Calculated properties

[PBEsol] Ga3AlP2Sb2 in Amm2, neutral P vacancy (next to 4 Ga), 32-atom cell: calculated HOMO-LUMO gap = 0.000 eV
[MS0] Ga6NP2As3 in Pm, No. 6: calculated HOMO-LUMO gap = 0.000 eV
[LDA] OsBr4 in Cmmm, No. 65, Sb_Os, 1 in every 6 substituted (remark: doubtful: the moment doesn't fit the electron count, so bands are partly filled on this k-mesh): calculated HOMO-LUMO gap = 0.000 eV
[r2SCAN] LaAuBi in P63/mmc, No. 194: calculated HOMO-LUMO gap = 0.000 eV
[HISS] CoBiAsO5 in P-1, No. 2, Sn_Bi, 1 in every 4 substituted: calculated HOMO-LUMO gap = 2.179 eV, total magnetic moment per cell = 13 μ_B, largest atomic spin magnetic moment = 2.721 μ_B
[HSE06] Na5HCl4 in I4/mmm, No. 139, neutral Vac_Na (next to 2 Cl and 4 H), 30-atom host supercell: calculated HOMO-LUMO gap = 2.752 eV, total magnetic moment per cell = 1 μ_B
[BEEF-vdW] Rb3NiO2 in P42/mnm, No. 136, Rh_Ni, 1 in every 4 substituted: calculated HOMO-LUMO gap = 0.000 eV
[HSE06] CdCrF6 in R-3, Bi substituting for Cd, 1 in 4: calculated HOMO-LUMO gap = 0.000 eV, total magnetic moment per cell = 9 μ_B, largest atomic spin magnetic moment = 2.276 μ_B
[HSE06+D3] TiN3Cl3 in P-1, No. 2, O_Cl (site 3 of 3), doped with 8.33% oxygen: calculated HOMO-LUMO gap = 2.408 eV, total magnetic moment per cell = 1 μ_B, largest atomic spin magnetic moment = 0.442 μ_B
[r2SCAN+rVV10] ordered Hg0.25Zn0.75Se0.25Te0.75 in P3m1, No. 156, Bi_Te (next to 1 Hg and 3 Zn), 1 in every 12 substituted: calculated HOMO-LUMO gap = 0.000 eV
[DD-RSH-CAM] GdNbO4 in C2/c, Re substituting for Nb, 25% Re: calculated HOMO-LUMO gap = 3.430 eV, total magnetic moment per cell = 30 μ_B, largest atomic spin magnetic moment = 6.996 μ_B
[optB88-vdW] BaAlGeF in P4/nmm, No. 129, neutral Vac_F, 32-atom host supercell: calculated HOMO-LUMO gap = 0.000 eV
[BEEF-vdW] In3Al3N5P in Cm, No. 8, Ga_Al (site 2 of 3), 1 in every 9 substituted: calculated HOMO-LUMO gap = 0.000 eV
[vdW-DF-cx] NaCl-type CdS: calculated HOMO-LUMO gap = 0.152 eV
[HSE06+D3(BJ)] In5GaSe3S3 in P3m1, No. 156, Pb_Ga, 1 in every 4 substituted: calculated HOMO-LUMO gap = 0.000 eV
[HSE06] ZnIn2VO6 in P1, No. 1: calculated HOMO-LUMO gap = 2.900 eV, largest atomic spin magnetic moment = 0.812 μ_B
[LDA] InGa2TeSe2 in P3m1, No. 156: calculated HOMO-LUMO gap = 0.067 eV
[HSE06+D3(BJ)] W2MoS5Te in P3m1, No. 156, As_S (site 2 of 5), 1 in every 20 substituted: calculated HOMO-LUMO gap = 0.000 eV
[WC] Pb2ZrTiO6 in R3m, In substituting for Pb (site 2 of 2), 1 in 8: calculated HOMO-LUMO gap = 0.163 eV
[HSE06] β-InSe in P6_3/mmc, No. 194, Re on the Se site, doped with 25% rhenium: calculated HOMO-LUMO gap = 0.000 eV
[DD-RSH-CAM] LuF3 in Pm-3m, No. 221, O_F, 1 in every 24 substituted: calculated HOMO-LUMO gap = 9.272 eV, total magnetic moment per cell = 1 μ_B, largest atomic spin magnetic moment = 0.768 μ_B
[HSE06] ordered Sc0.75In0.125Al0.125N in P-42m, No. 111, neutral Vac_Sc (site 2 of 3), 32-atom host supercell: calculated HOMO-LUMO gap = 0.000 eV
[optPBE-vdW] ordered Sn0.125Ge0.875Se0.875Te0.125 in Pmm2, No. 25, neutral Vac_Ge (site 1 of 5), 32-atom host supercell: calculated HOMO-LUMO gap = 0.000 eV
[r2SCAN] Ga2BN3 in Imm2, No. 44, neutral Vac_N (next to 1 B), 30-atom host supercell: calculated HOMO-LUMO gap = 0.444 eV
[HSE06] In3Ga2As2Sb3 in F222: calculated HOMO-LUMO gap = 0.187 eV
[HSE06] SrVP2O8 in C2/m, No. 12, N_O (site 2 of 3), 1 in every 24 substituted: calculated HOMO-LUMO gap = 1.231 eV, total magnetic moment per cell = 2 μ_B, largest atomic spin magnetic moment = 0.989 μ_B
[HSE06] wurtzite-stannite Cu2CdGeSe4, Te_Se (site 3 of 3), 1 in every 16 substituted: calculated HOMO-LUMO gap = 0.959 eV
[r2SCAN] Cd2Hg2SeTe3 in P-4m2, Ga substituting for Hg, 1 in 8: calculated HOMO-LUMO gap = 0.000 eV
[vdW-DF-cx] TiPt4S10 in P-3m1, No. 164: calculated HOMO-LUMO gap = 0.088 eV
[r2SCAN+D3(BJ)-ATM] C54 RuAl2: calculated HOMO-LUMO gap = 0.171 eV
[PBEsol] Ruddlesden–Popper Sr3Ti2O7 in I4/mmm, No. 139, Mo_Sr (12-fold site), doped with 16.7% molybdenum: calculated HOMO-LUMO gap = 0.211 eV
[HSE12] ordered In0.5Ga1.5NAs in R3m, No. 160, O_N (next to 4 Ga), doped with 25% oxygen: calculated HOMO-LUMO gap = 0.000 eV